| Crystal | Symmetry | Functional | Result |
|---|---|---|---|
| monoclinic CdZn3Hg2S5Se | Cm | DFT-PBEsol | conduction-band effective mass 0.07 m0 |
| hexagonal ScMnPb | P63/mmc | DFT-PBEsol | elastic stiffness constant C13 32.28 GPa; elastic stiffness constant C33 132.7 GPa; elastic stiffness constant C44 46.22 GPa; largest normal-mode wavenumber at the simulation cell's Brillouin-zone center 224.3 cm^-1; maximum spin magnetic moment on a single atom 3.158 μB; formation energy referenced to the P63/mmc phases of Sc2Pb and Mn2Pb -138.2 meV/atom |
| cubic Ba2SrSeO6 | Fm-3m | DFT-PBEsol | B_0 116 GPa |
| rhombohedral Sb2S2Se | R-3m | r2SCAN+D3(BJ) | atomic volume 25 Å³ per atom |